{"compound": "MgWO4", "space_group": "#2", "method": "r²SCAN", "formation energy from the elements [eV per atom]": -2.62, "measured": "MgWO4 (P2/c): formation enthalpy -1516 kJ/mol (298 K)"}
{"compound": "β-HfNCl", "method": "r²SCAN+D4", "formation energy from the elements [eV per atom]": -2.19}
{"compound": "CaZnN", "space_group": "#129", "method": "r²SCAN", "formation energy from the elements [eV per atom]": -0.59}
{"compound": "ordered K0.5Li0.5PO3", "space_group": "#14", "method": "r²SCAN+rVV10", "formation energy from the elements [eV per atom]": -2.48}